Computed values

NbW (space group Cmme, no. 67), (1 1 0) facet, 9.2 Å thick layer by MACE-MPA-0 (machine-learned potential) -> surface energy 2.92 J/m²
BiSb7 (space group R3m, no. 160), neutral missing antimony atom (site 2 of 3), 32-atom supercell by r2SCAN -> mean outward displacement of first-shell atoms from the defect site -0.021 Å, maximum host-atom displacement Δr_max 0.179 Å
AlAs5In4 (space group Cm, no. 8), neutral missing arsenic atom (site 3 of 5), 30-atom supercell by r2SCAN (remark: doubtful) -> net spin magnetization integrated over the cell 0.002 Bohr magnetons, largest local spin magnetic moment μ_spin 0.000 Bohr magnetons
TaNb3C4 (space group Pm-3m) by PBE (remark: doubtful: the k-mesh, or the interpolation on it, may be too coarse) -> density of states N(E) averaged over approximately EF ± 0.4 eV 0.349 states/eV per atom
Nb2TiMoS8 (space group Pm) by LDA -> density of states N(E) averaged over approximately EF ± 0.4 eV 0.581 states/eV per atom
BaO6PbTi2 (space group Imm2, no. 44), neutral missing oxygen atom (site 3 of 3), 30 atoms per supercell, pure elements as reference by PBE -> E_f 5.07 eV
CrB-type zirconium monosilicide, (0 1 0) facet, 10.0 Å thick layer by PBEsol -> density of states N(E) averaged over approximately EF ± 0.2 eV 0.797 states/eV per atom
Al2AsGa3Sb4 (space group Imm2, no. 44) by PBEsol+D3 -> bulk modulus B 58 GPa
Mn2P2Sr (space group P-3m1, no. 164), (11-20) facet, 7.5 Å thick layer by r2SCAN -> magnetic moment per atom 1.26 μB per atom
Al3O6Sc (space group Cm, no. 8) by r2SCAN -> directionally averaged hole effective mass (harmonic mean) 2.232 m₀
MoSi4W (space group Cmmm, no. 65) by PBE -> atomic volume 13.7 Å³ per atom
Ru2Al3 (space group I4/mmm) by PBEsol -> atomic volume 13.5 Å³ per atom
LaCuOS (lanthanum copper oxysulfide) (space group P4/nmm, no. 129), (1 0 0) facet, 5.9 Å thick layer by LDA (remark: doubtful: it includes the strain energy of another functional's geometry) -> surface energy 1.05 J/m²
CsKSe (space group F-43m, no. 216), (1 1 0) facet, 14.2 Å thick layer by WC (remark: doubtful: it includes the strain energy of another functional's geometry) -> surface energy 0.19 J/m²
Hg2SSe2Zn (space group Cm, no. 8), (0 1 0) facet, 8.5 Å thick layer by PBEsol -> electron affinity (EA) 4.68 eV
InCu3O2 (space group P2), (100) surface, 4.6 Å film by PBE -> electron affinity (EA) 3.52 eV
AlCTi3 (space group R-3m, no. 166), nitrogen incorporated on the carbon sublattice, 1 out of 7 by r2SCAN -> density of states N(E) averaged over approximately EF ± 0.4 eV 0.659 states/eV per atom
CdSeTeZn (space group R3m, no. 160), (11-20) facet, 6.6 Å thick layer by r2SCAN (remark: doubtful: it includes the strain energy of another functional's geometry) -> surface energy 0.36 J/m²
Al3In (space group Pm-3m, no. 221) by PET-MAD-S 1.6 (machine-learned potential) -> bulk modulus B 75 GPa
cubic barium metastannate by PBEsol -> length of lattice vector a 4.129 Å, mass density 7.174 g cm⁻³, mean NN distance 2.235 Å, avg. distance from Sn to its 6 NNs 2.064 Å [experiment: a = 4.108 Å (cubic perovskite), density = 7.24 g/cm³]
CsTlTiF6 (space group P3m1) by HSE06 (remark: doubtful: it includes the strain energy of another functional's geometry) -> Tl2TiF6–Cs2TiF6 mixing energy (P-3m1 endmembers as reference) 1.027 meV/atom
1T-nickel ditelluride (space group P-3m1, no. 164) by PET-OMat-S (machine-learned potential) -> ΔHf -0.24 eV/atom [experiment: formation enthalpy = -21 kcal/mol, or -0.304 eV/atom (298 K)]
RuO2 (ruthenia) (space group P4_2/mnm, no. 136), antimony incorporated on the ruthenium sublattice, 1 out of 8 by r2SCAN -> density of states N(E) averaged over approximately EF ± 0.4 eV 0.543 states/eV per atom
Hf3Se7TaTe (space group P3m1, no. 156), neutral missing selenium atom (site 7 of 7), 36-atom supercell by r2SCAN -> density of states N(E) averaged over approximately EF ± 0.4 eV 0.378 states/eV per atom